First-principles data

## amorphous indium gallium zinc oxide with an atomic ratio of In:Ga:Zn = 1:1:4, pristine
LAK on r²SCAN geometries results
remark: such values missed their lab check; a learned potential made the glass
mean size of the quadrupole coupling C_Q of ⁶⁷Zn (highest of 6 quenched samples): 22.7 MHz
scatter (1σ) of the mean size of the quadrupole coupling C_Q of ⁶⁷Zn (over 6 quenched samples): 1.6 MHz
mean size of the quadrupole coupling C_Q of ⁷¹Ga (mean over 6 quenched samples): 14.5 MHz
mean size of the quadrupole coupling C_Q of ⁷¹Ga (lowest of 6 quenched samples): 12.0 MHz
mean size of the quadrupole coupling C_Q of ⁷¹Ga (highest of 6 quenched samples): 15.6 MHz
scatter (1σ) of the mean size of the quadrupole coupling C_Q of ⁷¹Ga (over 6 quenched samples): 1.4 MHz

## indium zinc oxide (amorphous, 1 In per 2 Zn), pristine
HSE06 on r²SCAN geometries results
remark: such values missed their lab check; a learned potential made the glass
mean size of the quadrupole coupling C_Q of ⁶⁷Zn (highest of 7 quenched samples): 22.6 MHz
scatter (1σ) of the mean size of the quadrupole coupling C_Q of ⁶⁷Zn (over 7 quenched samples): 1.0 MHz

## gallium zinc oxide (amorphous, 1 Ga per 2 Zn), pristine
r²SCAN with semicore states results
remark: such values missed their lab check; a learned potential made the glass
mean size of the quadrupole coupling C_Q of ⁶⁷Zn (highest of 7 quenched samples): 26.7 MHz
scatter (1σ) of the mean size of the quadrupole coupling C_Q of ⁶⁷Zn (over 7 quenched samples): 2.0 MHz
mean size of the quadrupole coupling C_Q of ⁷¹Ga (mean over 7 quenched samples): 16.6 MHz
mean size of the quadrupole coupling C_Q of ⁷¹Ga (lowest of 7 quenched samples): 15.4 MHz
mean size of the quadrupole coupling C_Q of ⁷¹Ga (highest of 7 quenched samples): 18.5 MHz
scatter (1σ) of the mean size of the quadrupole coupling C_Q of ⁷¹Ga (over 7 quenched samples): 1.1 MHz

## amorphous In-Ga-Zn oxide (In:Ga:Zn = 2:1:1), defect-free
DFT (r2SCAN) results
remark: such values missed their lab check; a learned potential made the glass
mean size of the quadrupole coupling C_Q of ⁶⁷Zn (highest of 8 quenched samples): 26.0 MHz
scatter (1σ) of the mean size of the quadrupole coupling C_Q of ⁶⁷Zn (over 8 quenched samples): 2.2 MHz
mean size of the quadrupole coupling C_Q of ⁷¹Ga (mean over 8 quenched samples): 16.1 MHz
mean size of the quadrupole coupling C_Q of ⁷¹Ga (lowest of 8 quenched samples): 13.9 MHz
mean size of the quadrupole coupling C_Q of ⁷¹Ga (highest of 8 quenched samples): 17.5 MHz
scatter (1σ) of the mean size of the quadrupole coupling C_Q of ⁷¹Ga (over 8 quenched samples): 1.2 MHz

## amorphous indium gallium zinc oxide with an atomic ratio of In:Ga:Zn = 5:1:6, 36 Zn atoms, sample 6, generated by quenching, no defect introduced
LAK on r²SCAN geometries results
remark: such values missed their lab check; a learned potential made the glass
mean size of the quadrupole coupling C_Q of ⁶⁷Zn (over all): 21.5 MHz
mean size of the quadrupole coupling C_Q of ⁶⁷Zn (over the 31 bonded to 4 O): 22.1 MHz
mean size of the quadrupole coupling C_Q of ⁶⁷Zn (over the 5 bonded to 5 O): 17.8 MHz